DFT results

At the LDA level, a Sb substitutional on Ge (4-fold site) in GeS in Amm2, No. 38 (1-in-12 replacement) shows a density of states within about 0.4 eV of the Fermi level of 0.161 states/eV per atom.
According to optB88-vdW, B3Ir2 in P63/mmc, No. 194 has a density of states within about 0.4 eV of the Fermi level of 0.238 states/eV per atom.
According to MS-B86bl, a neutral Sc vacancy in Sc2RhGa8 in P4/mmm (33-atom cell) has a density of states within about 0.4 eV of the Fermi level of 0.349 states/eV per atom.
At the GGA-PBEsol level, a S substitutional on O (6-fold site) in NbO8Sr6 in I4/mmm, No. 139 (1-in-16 replacement) shows a density of states within about 0.4 eV of the Fermi level of 0.393 states/eV per atom.
At the r2SCAN+SOC level, AlOZr3 in Cmcm, No. 63 shows a density of states within about 0.4 eV of the Fermi level of 0.546 states/eV per atom.
According to SG4, CsCl-type LaAg in Pm-3m has a density of states within about 0.4 eV of the Fermi level of 1.082 states/eV per atom.
At the r2SCAN+D3(BJ) level, a Ti substitutional on Sn in cubic Nb3Sn (1-in-8 replacement) shows a density of states within about 0.4 eV of the Fermi level of 1.017 states/eV per atom.
According to GGA-PBEsol, the neutral H interstitial in B2 CaPd (32-atom simulation cell) has a density of states within about 0.4 eV of the Fermi level of 0.365 states/eV per atom.